{"formula": "ordered Ga0.5Al0.5N", "sg": "Cm", "case": "Cm order with 44% unlike pairs", "xc": "DFT (PBEsol)", "total energy with respect to the Cm configuration with 50% unlike-atom pairs [meV atom⁻¹]": 0.315}
{"formula": "Al2GaN3", "sg": "Cm", "case": "Cm order with 39% unlike pairs", "xc": "DFT (PBEsol)", "remark": "doubtful: it includes the strain energy of another functional's geometry", "total energy with respect to the Cm configuration with 50% unlike-atom pairs [meV atom⁻¹]": 0.835}
{"formula": "SSeSn", "sg": "Cm", "case": "Cm order with 42% unlike pairs", "xc": "PBE0", "remark": "doubtful: it includes the strain energy of another functional's geometry", "total energy with respect to the Cm configuration with 50% unlike-atom pairs [meV atom⁻¹]": 0.249}
{"formula": "AsIn3P2", "sg": "Cm", "case": "Cm order with 39% unlike pairs", "xc": "DFT (r2SCAN)", "total energy with respect to the Cm configuration with 50% unlike-atom pairs [meV atom⁻¹]": 1.457}
{"formula": "AsNb3P2", "sg": "Cm", "case": "Cm order with 25% unlike pairs", "xc": "DFT (PBE)", "remark": "doubtful: it includes the strain energy of another functional's geometry", "total energy with respect to the Cm configuration with 50% unlike-atom pairs [meV atom⁻¹]": -3.464}
{"formula": "Ga2InN3", "sg": "P3m1", "xc": "PET-OMAD-S (machine-learned potential)", "total energy with respect to the Cm configuration with 50% unlike-atom pairs [meV atom⁻¹]": 24.45}
{"formula": "Sn3Si5Ge8", "sg": "Cm", "case": "Cm order with 46% unlike pairs", "xc": "DFT (PBE)", "total energy with respect to the Cm configuration with 50% unlike-atom pairs [meV atom⁻¹]": 15.61}
{"formula": "ordered WS1.25Se0.75", "sg": "Cm", "case": "Cm order with 25% unlike pairs", "xc": "GFN1-xTB (tight binding)", "total energy with respect to the Cm configuration with 50% unlike-atom pairs [meV atom⁻¹]": 12.36}
{"formula": "ordered In0.5Ga0.5P0.625As0.375", "sg": "Cm", "case": "Cm order with 58% unlike pairs", "xc": "DFT (r2SCAN)", "remark": "doubtful: it includes the strain energy of another functional's geometry", "total energy with respect to the Cm configuration with 50% unlike-atom pairs [meV atom⁻¹]": -0.833}
{"formula": "ordered WS0.75Se1.25", "sg": "Cm", "case": "Cm order with 55% unlike pairs", "xc": "GFN1-xTB (tight binding)", "total energy with respect to the Cm configuration with 50% unlike-atom pairs [meV atom⁻¹]": -1.350}